First-principles data

Sn₂IF₃ in Cmcm, orthorhombic by r²SCAN -> rigidity modulus 9.0 GPa, Young's modulus E 23.5 GPa, transverse contraction ratio 0.30, volumetric mass density 5.06 g/cc, K 17.1 GPa, elastic anisotropy index Aᵁ 2.9
Na8TiP4 in Fd-3m by r²SCAN -> rigidity modulus 17.2 GPa, Young's modulus E 43.4 GPa, transverse contraction ratio 0.26, volumetric mass density 1.97 g/cc, K 30.3 GPa, elastic anisotropy index Aᵁ 0.24
Rh₃In₂Se₂ in R3̄m, rhombohedral by r²SCAN -> rigidity modulus 50.6 GPa, Young's modulus E 131 GPa, transverse contraction ratio 0.29, volumetric mass density 8.80 g/cc, K 106 GPa, elastic anisotropy index Aᵁ 0.50
Mg₃IrPd₂ in P4/mmm, tetragonal by r²SCAN -> rigidity modulus 51.4 GPa, Young's modulus E 135 GPa, transverse contraction ratio 0.31, volumetric mass density 8.64 g/cc, K 120 GPa, elastic anisotropy index Aᵁ 1.3
A-site-ordered perovskite Cu₃Mn₄ThO₁₂ by r2SCAN+U -> rigidity modulus 89.8 GPa, Young's modulus E 236 GPa, transverse contraction ratio 0.31, volumetric mass density 6.94 g/cc, K 212 GPa, elastic anisotropy index Aᵁ 0.14
MnRhIr2 in P4/mmm by r²SCAN -> rigidity modulus 147 GPa, Young's modulus E 371 GPa, transverse contraction ratio 0.27, volumetric mass density 16.3 g/cc, K 264 GPa, elastic anisotropy index Aᵁ 0.49
CoF2 in Pbcn by r2SCAN+U -> rigidity modulus 36.2 GPa, Young's modulus E 97.6 GPa, transverse contraction ratio 0.35, volumetric mass density 4.65 g/cc, K 104 GPa, elastic anisotropy index Aᵁ 0.87; vs lab value: CoF2 (P42/mnm): density = 4.46 g/cm³ (298 K), bulk modulus = 102 GPa; CoF2 (rutile, P42/mnm): shear modulus = 39.22 GPa (298 K, Hill average from single-crystal elastic constants, resonance), Poisson's ratio = 0.347 (298 K, Hill average from single-crystal elastic constants, ultrasonic pulse)
CrRh₄Al₃ in Pmmm, orthorhombic by r²SCAN -> rigidity modulus 102 GPa, Young's modulus E 263 GPa, transverse contraction ratio 0.29, volumetric mass density 8.44 g/cc, K 208 GPa, elastic anisotropy index Aᵁ 0.32
V₆FePd in Pm3̄, cubic by r²SCAN -> rigidity modulus 102 GPa, Young's modulus E 261 GPa, transverse contraction ratio 0.28, volumetric mass density 7.41 g/cc, K 199 GPa, elastic anisotropy index Aᵁ 0.41
Zr2Se3 in P-31c by r²SCAN -> rigidity modulus 43.8 GPa, Young's modulus E 108 GPa, transverse contraction ratio 0.24, volumetric mass density 5.87 g/cc, K 68.1 GPa, elastic anisotropy index Aᵁ 0.25
Pb2Fe(CN)6 in P-3 by r2SCAN+rVV10 -> rigidity modulus 16.7 GPa, Young's modulus E 41.4 GPa, transverse contraction ratio 0.24, volumetric mass density 4.50 g/cc, K 20.4 GPa, elastic anisotropy index Aᵁ 4.5
RhPd₂Cu in P4/mmm, tetragonal by r²SCAN -> rigidity modulus 79.8 GPa, Young's modulus E 211 GPa, transverse contraction ratio 0.32, volumetric mass density 11.3 g/cc, K 194 GPa, elastic anisotropy index Aᵁ 0.85
Pd₅Cu in Cmmm, orthorhombic by r²SCAN -> rigidity modulus 53.2 GPa, Young's modulus E 145 GPa, transverse contraction ratio 0.36, volumetric mass density 11.4 g/cc, K 177 GPa, elastic anisotropy index Aᵁ 1.3
Y₅GeTe₄ in I4/m, tetragonal by r2SCAN+rVV10 -> rigidity modulus 36.7 GPa, Young's modulus E 92.9 GPa, transverse contraction ratio 0.27, volumetric mass density 6.03 g/cc, K 66.5 GPa, elastic anisotropy index Aᵁ 1.4
CaLaAl₄ in F4̄3m, cubic by r²SCAN -> rigidity modulus 41.4 GPa, Young's modulus E 102 GPa, transverse contraction ratio 0.24, volumetric mass density 3.63 g/cc, K 64.6 GPa, elastic anisotropy index Aᵁ 0.01
BaZn₂SbAs in P4/nmm, tetragonal by r²SCAN -> rigidity modulus 24.0 GPa, Young's modulus E 62.7 GPa, transverse contraction ratio 0.31, volumetric mass density 6.32 g/cc, K 53.6 GPa, elastic anisotropy index Aᵁ 0.98